DFT results

formula & case & theory & remark & result \\
\hline
HfO2:Sc (Pca2₁, 6.25% cation-site substitution, 1.56% of O sites vacant for charge balance) & biaxially strained (-3%) (001) film, single Hf30Sc2O63 SQS, coherent polarization reversal by exchange of the polar and nonpolar spacer layers & r2SCAN meta-GGA & not checked against measurements & polarization switching barrier 75.6 meV per formula unit; total energy change on polarization reversal with the dopant configuration frozen 19.7 meV per formula unit; switched charge density along c divided by two (P_s) 57.4 μC/cm² \\
wz-Al0.83Sc0.17N with a cation-site In concentration of 4.17% & zero stress, single Al38Sc8In2N48 SQS, lowest-energy unconstrained switching path found, 48 f.u. reversed & HSE06 on r2SCAN+rVV10 geometries & not checked against measurements & polarization switching barrier 75.4 meV per formula unit \\
ZrO2:Ca (Pca2₁, 6.25% cation-site substitution, 3.12% of O sites vacant for charge balance) & stress-free, one SQS (Zr30Ca2O62), homogeneous switching, polar layers become spacers and spacers become polar & HSE06 on r2SCAN+rVV10 geometries & not checked against measurements; the polar phase is strongly distorted; includes an atom's hop to another site & polarization switching barrier 31.4 meV per formula unit \\
polar orthorhombic (Pca21) Hf0.5Zr0.5O2 with Ce on 6.25% of the cation sites & (001) film at -3% biaxial strain, one quasi-random Hf15Zr15Ce2O64 cell, lowest unconstrained path found for polarization reversal in 32 formula units & HSE06 on r2SCAN+rVV10 geometries & not checked against measurements; the path passes a structure below both polar states & polarization switching barrier 38.1 meV per formula unit \\
Gd/Nb co-substituted Pca2₁ HfO2 (Gd on 12.5% of cation sites, Nb on 12.5% of cation sites) & no applied stress, one quasirandom Hf24Gd4Nb4O64 supercell, single-domain homogeneous reversal by way of the T phase (P4_2/nmc) & HSE06 on r2SCAN+rVV10 geometries & not checked against measurements & polarization switching barrier 36.6 meV per formula unit \\
wurtzite GaN with Ca on 4.17% of the cation sites and Ti on 4.17% of the cation sites & stress-free, one quasi-random Ga44Ca2Ti2N48 cell, uniform polarization reversal through the layered hexagonal structure & DFT-LDA & not checked against measurements & polarization switching barrier 411.7 meV per formula unit; total energy change on polarization reversal with the dopant configuration frozen 2.7 meV per formula unit; switched charge density along c divided by two (P_s) 133.7 μC/cm² \\
polar orthorhombic (Pca21) HfO2 with La on 12.5% of the cation sites and W on 6.25% of the cation sites & stress-free, one quasi-random Hf26La4W2O64 cell, uniform polarization reversal with oxygen crossing the cation planes, through Pbcm & r2SCAN meta-GGA & not checked against measurements & polarization switching barrier 175.1 meV per formula unit; total energy change on polarization reversal with the dopant configuration frozen -4.1 meV per formula unit; switched charge density along c divided by two (P_s) 76.2 μC/cm² \\
ZrO2:In (Pca2₁, 12.5% cation-site substitution, 3.12% of O sites vacant for charge balance) & zero stress, single Zr28In4O62 SQS, lowest-energy unconstrained switching path found, 32 f.u. reversed & r2SCAN meta-GGA & not checked against measurements & polarization switching barrier 26.5 meV per formula unit \\
Hf0.5Zr0.5O2:Y (Pca2₁, 6.25% cation-site substitution, 1.56% of O sites vacant for charge balance) & biaxially strained (+1%) (111) film, single Hf15Zr15Y2O63 SQS, coherent polarization reversal by exchange of the polar and nonpolar spacer layers & HSE06 on r2SCAN+rVV10 geometries & not checked against measurements & polarization switching barrier 39.3 meV per formula unit \\
In-doped wurtzite AlN (8.33% of cations replaced), dopants in full columns along [0001] & no applied stress, Al44In4N48 supercell, polarization reversed uniformly by way of the layered hexagonal phase & DFT-LDA & not checked against measurements & polarization switching barrier 255.7 meV per formula unit; total energy change on polarization reversal with the dopant configuration frozen 0.0 meV per formula unit; switched charge density along c divided by two (P_s) 134.0 μC/cm² \\
La/F co-substituted polar orthorhombic HfO2, La at 12.5% of the cation sublattice and F at 6.25% of the anion sublattice & no applied stress, one quasirandom Hf28La4O60F4 supercell, single-domain homogeneous reversal by way of the T phase (P4_2/nmc) & DFT-LDA & not checked against measurements; the tetragonal structure is distorted & polarization switching barrier 72.4 meV per formula unit; total energy change on polarization reversal with the dopant configuration frozen 44.7 meV per formula unit; switched charge density along c divided by two (P_s) 46.0 μC/cm² \\
C-doped polar orthorhombic ZrO2 (Pca2₁) with C on 3.12% of cation sites & zero stress, single Zr31CO64 SQS, lowest-energy unconstrained switching path found, 32 f.u. reversed & DFT (PBEsol) & not checked against measurements & polarization switching barrier 61.5 meV per formula unit \\
wurtzite Al0.75Sc0.25N with hafnium substituted on 6.25% of cation sites and a compensating cation-vacancy concentration of 2.08% of cation sites & zero stress, single Al32Sc12Hf3N48 SQS, lowest-energy unconstrained switching path found, 48 f.u. reversed & DFT-LDA & not checked against measurements & polarization switching barrier 45.9 meV per formula unit \\
wurtzite GaN with La on 4.17% of the cation sites & stress-free, one quasi-random Ga46La2N48 cell, lowest unconstrained path found for polarization reversal in 48 formula units & r2SCAN meta-GGA & not checked against measurements & polarization switching barrier 100.9 meV per formula unit \\
wz-ZnO with a cation-site Mg concentration of 75% & zero stress, single Mg36Zn12O48 SQS, lowest-energy unconstrained switching path found, 48 f.u. reversed & r2SCAN meta-GGA & not checked against measurements; the path passes a structure below both polar states; its saddle is one of uniform reversal & polarization switching barrier 15.7 meV per formula unit \\
Lu/Nb co-substituted Pca2₁ HfO2 (Lu on 3.12% of cation sites, Nb on 3.12% of cation sites) & zero stress, single Hf30LuNbO64 SQS, lowest-energy unconstrained switching path found, 32 f.u. reversed & r2SCAN+rVV10 & not checked against measurements & polarization switching barrier 58.9 meV per formula unit \\
polar orthorhombic (Pca21) HfO2 & (001) film at +1% biaxial strain, uniform polarization reversal with the polar and spacer layers swapping roles & DFT (PBEsol) & not checked against measurements & polarization switching barrier 82.4 meV per formula unit; switched charge density along c divided by two (P_s) 51.1 μC/cm² \\
wurtzite AlN with 50% Sc on the cation sublattice, the Sc atoms filling neighboring basal planes in turn & Al24Sc24N48 cell relaxed to zero stress, P reversal in 48 f.u., lowest-energy path obtained with no constraints imposed & r2SCAN meta-GGA & not checked against measurements; the path passes a structure below both polar states; its saddle is one of uniform reversal & polarization switching barrier 41.9 meV per formula unit \\
ZrO2:Sm (Pca2₁, 6.25% cation-site substitution, 1.56% of O sites vacant for charge balance) & zero stress, single Zr30Sm2O63 SQS, lowest-energy unconstrained switching path found, 32 f.u. reversed & HSE06 on r2SCAN+rVV10 geometries & not checked against measurements & polarization switching barrier 26.8 meV per formula unit \\
wz-Al0.83Sc0.17N with a cation-site Y concentration of 12.5% & zero external stress, single Al34Sc8Y6N48 SQS cell, concerted ferroelectric switching via layered hexagonal geometry & r2SCAN+rVV10 & not checked against measurements & polarization switching barrier 143.2 meV per formula unit; total energy change on polarization reversal with the dopant configuration frozen -0.5 meV per formula unit \\
wz-AlN with a cation-site Sc concentration of 27.1% & (0001)-oriented film at +1% biaxial strain, single Al35Sc13N48 special quasirandom structure, lowest unconstrained polarization-switching path found for 48 formula units & r2SCAN meta-GGA & not checked against measurements & polarization switching barrier 64.1 meV per formula unit \\
vacancy-compensated 12.5 cation% Y-doped ZrO2 in the polar Pca21 structure (3.12% of O sites vacant, layer-by-layer dopant filling of adjoining cation planes stacked along a) & Zr28Y4O62 cell relaxed to zero stress, P reversal in 32 f.u., lowest-energy path obtained with no constraints imposed & r2SCAN meta-GGA & not checked against measurements; the polar phase is strongly distorted & polarization switching barrier 8.0 meV per formula unit \\
polar orthorhombic (Pca21) ZrO2 with Y on 6.25% of the cation sites and compensating vacancies on 1.56% of the O sites, with the dopants filling adjacent cation planes in turn, normal to the polar phase's b axis & uniform switching with interconversion of polar and spacer layers, Zr30Y2O63 supercell, no external stress & r2SCAN+rVV10 & not checked against measurements & polarization switching barrier 28.5 meV per formula unit; total energy change on polarization reversal with the dopant configuration frozen 9.7 meV per formula unit; switched charge density along c divided by two (P_s) 48.0 μC/cm² \\
In/Ta co-substituted Pca2₁ ZrO2 (In on 12.5% of cation sites, Ta on 12.5% of cation sites) & cell relaxed to zero stress, single Zr24In4Ta4O64 SQS, all units switched together through Pbcm, oxygen penetrating the cation planes & r2SCAN meta-GGA & not checked against measurements & polarization switching barrier 138.6 meV per formula unit; total energy change on polarization reversal with the dopant configuration frozen 1.9 meV per formula unit; switched charge density along c divided by two (P_s) 69.8 μC/cm² \\